DFT results

* TiVO3 (R-3, No. 148): DFT-HSE06 calculated widest gap near the Fermi level 1.334 eV, calculated gap between filled and empty levels 1.334 eV, largest spin moment on one atom 2.401 μB
* GaAl4BP6 (P1, No. 1): r2SCAN+D3(BJ) calculated widest gap near the Fermi level 1.337 eV, calculated gap between filled and empty levels 1.337 eV